According to LAK on r²SCAN geometries, an O atom (bonded to 1 In, 1 Ga and 1 Zn; 3.60 Å from the defect) at interstitial H (charge -1; as H on metal; nearest metals Zn at 1.6 Å, Ga at 1.7 Å, Zn at 3.0 Å, Ga at 3.2 Å and In at 3.3 Å) in melt-quenched amorphous InGaZnO4 (quench rate 3 K/ps) (remark: such values missed their lab check; a learned potential made the glass; usually not the lowest form at this charge) has an electric quadrupole coupling constant C_Q of the O-17 nucleus of 4.91 MHz.

At the LAK on r²SCAN geometries level, an O atom (bonded to 2 Ga and 1 Zn; 2.16 Å from the defect) at an O vacancy with one H 3.6 Å away (charge -1; as H on metal; the missing O was bonded to 2 Ga and 1 Zn; the metals nearest to the vacant site are Ga at 1.5 Å, Ga at 1.6 Å, Zn at 2.1 Å, Ga at 3.2 Å and Ga at 3.2 Å) in gallium zinc oxide (amorphous, 2 Ga per 1 Zn) (remark: such values missed their lab check; a learned potential made the glass; metals trap two of the electrons; includes a lasting rearrangement of the glass; the sign means little, as η is near 1) shows an electric quadrupole coupling constant C_Q of the O-17 nucleus of -3.68 MHz.

According to r²SCAN, an O atom (bonded to 1 Ga and 2 Zn; 3.12 Å from the defect) at an O vacancy (charge 0; the missing O was bonded to 2 Ga and 1 Zn; nearest metals Ga at 1.4 Å, Zn at 1.9 Å, Ga at 2.0 Å, Ga at 3.3 Å and Ga at 3.4 Å) in amorphous Ga-Zn oxide (Ga:Zn = 1:1) (remark: such values missed their lab check; a learned potential made the glass) has an electric quadrupole coupling constant C_Q of the O-17 nucleus of -3.24 MHz and an electric-field-gradient (EFG) asymmetry η of 0.80.

According to r²SCAN, an O atom (bonded to 2 In and 2 Ga; 2.75 Å from the defect) at an O vacancy holding two H (charge +2; as one H on metal and a hydroxyl; the missing O was bonded to 2 In and 1 Ga; nearest metals Ga at 1.8 Å, In at 2.3 Å, In at 2.9 Å, In at 3.7 Å and Ga at 3.7 Å) in indium gallium oxide (amorphous, 1 In per 1 Ga) (remark: such values missed their lab check; a learned potential made the glass) has an electric quadrupole coupling constant C_Q of the O-17 nucleus of -3.06 MHz and an electric-field-gradient (EFG) asymmetry η of 0.75.

According to HSE06 on r²SCAN geometries, an O atom (bonded to 2 In and 1 Ga at 1.82 to 2.24 Å) in indium gallium oxide (amorphous, 1 In per 2 Ga) (quenched structure 3, no defects) (remark: such values missed their lab check; a learned potential made the glass) has an electric quadrupole coupling constant C_Q of the O-17 nucleus of 5.66 MHz.

At the HSE06 on r²SCAN geometries level, an O atom (bonded to 4 In at 2.16 to 2.39 Å) in indium zinc oxide (amorphous, 2 In per 1 Zn) (quenched structure 5, no defects) (remark: such values missed their lab check; a learned potential made the glass) shows an electric quadrupole coupling constant C_Q of the O-17 nucleus of 4.53 MHz.

According to r²SCAN, an O atom (bonded to 4 Zn at 1.94 to 2.01 Å) in amorphous Ga-Zn oxide (Ga:Zn = 1:5) (defect-free, quenched sample 5) (remark: such values missed their lab check; a learned potential made the glass) has an electric quadrupole coupling constant C_Q of the O-17 nucleus of 3.30 MHz and an electric-field-gradient (EFG) asymmetry η of 0.53.

At the LAK on r²SCAN geometries level, an O atom (bonded to 2 In and 2 Zn; 2.67 Å from the defect) at an O vacancy (charge 0; the missing O was bonded to 4 Zn; nearest metals Zn at 1.6 Å, Zn at 1.7 Å, Zn at 1.8 Å, Zn at 2.4 Å and Zn at 3.4 Å) in indium zinc oxide (amorphous, 1 In per 2 Zn) (remark: such values missed their lab check; a learned potential made the glass) shows an electric quadrupole coupling constant C_Q of the O-17 nucleus of -1.67 MHz.

At the r²SCAN level, an O atom (bonded to 3 In and 1 Zn; to 3 In without the defect; 2.22 Å from the defect) at an O vacancy with one H 3.9 Å away (charge +1; as H on metal; the missing O was bonded to 1 In and 3 Zn; the metals nearest to the vacant site are Zn at 2.0 Å, Zn at 2.1 Å, Zn at 2.4 Å, In at 2.5 Å and In at 3.0 Å) in amorphous In-Ga-Zn oxide (In:Ga:Zn = 3:1:1) (remark: such values missed their lab check; a learned potential made the glass) shows an electric quadrupole coupling constant C_Q of the O-17 nucleus of 2.65 MHz and an electric-field-gradient (EFG) asymmetry η of 0.87.

At the r²SCAN level, an O atom (bonded to 4 In; 2.55 Å from the defect) at interstitial H (charge -1; as H on metal; nearest metals In at 1.8 Å, In at 2.1 Å, In at 2.8 Å, In at 3.1 Å and In at 3.2 Å) in indium zinc oxide (amorphous, 5 In per 1 Zn) (remark: such values missed their lab check; a learned potential made the glass; usually not the lowest form at this charge) shows an electric quadrupole coupling constant C_Q of the O-17 nucleus of -2.19 MHz and an electric-field-gradient (EFG) asymmetry η of 0.58.

At the HSE06 on r²SCAN geometries level, an O atom (bonded to 3 Ga at 1.81 to 2.14 Å) in gallium zinc oxide (amorphous, 5 Ga per 1 Zn) (quenched structure 7, no defects) (remark: such values missed their lab check; a learned potential made the glass) shows an electric quadrupole coupling constant C_Q of the O-17 nucleus of 3.62 MHz.

At the r²SCAN level, an O atom (bonded to 1 In and 2 Zn; 2.78 Å from the defect) at an O vacancy (charge +2; the missing O was bonded to 2 Ga and 2 Zn; nearest metals Ga at 2.1 Å, Zn at 2.2 Å, Zn at 2.4 Å, Ga at 2.4 Å and Zn at 3.2 Å) in amorphous multicomponent oxide with In, Ga and Zn cations in a mole ratio of 2:1:3 (remark: such values missed their lab check; a learned potential made the glass) shows an electric quadrupole coupling constant C_Q of the O-17 nucleus of 4.90 MHz and an electric-field-gradient (EFG) asymmetry η of 0.32.